L12 Al3Sc, Mo dopant on an Al site / RPBE (remark: not checked against measurements) / defect relaxation volume: 2.4 Å^3 / lower bound over defect orientations of the formation energy change per unit tensile biaxial strain in the (001) plane: -39 meV/% / biaxial strain coefficient of the defect formation energy ((001) plane, tensile positive), highest value over all orientations: 18 meV/% / dE_f/dε for uniaxial stress ∥ [100] (ε > 0 in tension, min. over orientations): -40 meV/% / dE_f/dε for uniaxial stress ∥ [100] (ε > 0 in tension, max. over orientations): 8 meV/%
InP, Al at an interstitial site / HSE06 + a hydrogenic model with r2SCAN's band mass (remark: a lower state may be missing; this method missed its lab check) / transition level ε(+/0) measured from the VBM: 1.42 eV / transition level ε(+/0) measured down from the CBM: 0.00 eV
clean (110) surface of RuAl, surface Al atom (bonded to 6 Ru and 2 Al, and to O of the adsorbate; 0.1 Å above the adsorbate-free surface's top heavy atom) beside intact adsorbed Ti(OMe)4, coverage 1.00 per nm² / r2SCAN+rVV10 / minimum bond distance r_min(Al–Ru): 2.57 angstrom / distance from Al to its farthest bonded Ru neighbor: 2.66 angstrom / d_min(Al–Al): 3.00 angstrom / maximum Al–Al bond length: 3.01 angstrom / surface–adsorbate Al–O bond length: 1.90 angstrom
Al on B's site in free-standing monolayer h-BN / rev-vdW-DF2 (remark: depends on the cell's size; a lower bound, as the guest's own compounds aren't counted; not checked against measurements) / formation energy of the neutral defect under B-rich conditions, with μ_Al referenced to fcc Al: 2.54 eV / formation energy of the neutral defect under N-rich conditions, with μ_Al referenced to fcc Al: -0.01 eV
(0001)-oriented α-Al2O3 with a bare surface, band of the antisymmetric deformation of CH3 bonded to Si (mixed with the antisymmetric deformation of CH3 bonded to N; 6 modes per cell) at the reacting site after the step SiMe3(NMe2) → SiMe3* + NMe2*, 1.4 nm² cell / DFT-PBEsol (remark: not checked against measurements; the product may have lower forms; rough, from few k-points) / total in-plane IR intensity per cell (both components added): 19 km/mol
Si–As pair (neutral atoms, isolated), lowest electronic state found, relative to the separate atoms / scalar-relativistic LDA (remark: not checked against measurements) / interaction energy at a separation of 0.2 Å: 8760.6 eV / interaction energy at a separation of 0.25 Å: 5475.7 eV / interaction energy at a separation of 0.3 Å: 3559.4 eV / interaction energy at a separation of 0.35 Å: 2402.0 eV / interaction energy at a separation of 0.4 Å: 1687.1 eV / interaction energy at a separation of 0.45 Å: 1229.1 eV
Rh(acac)(CO)2 adsorbed on Al/Rh-terminated RhAl(110), acac: acetylacetonate / detailed balance with unit sticking on r2SCAN+rVV10//rev-vdW-DF2 (remark: the same calculation in rev-vdW-DF2 missed its lab check on binding energies) / lg(k_des/s⁻¹) at T = 200 °C: -14.0 / lg(k_des/s⁻¹) at T = 300 °C: -8.0 / lg(k_des/s⁻¹) at T = 400 °C: -3.9
SiH2Cl + SiH3Cl abstraction channel of the gas-phase SiH2Cl2 + SiH3 reaction / PW6B95-D3(BJ)//ωB97X-D3(BJ) / heat of reaction ΔH at 298 K: 4.4 kJ/mol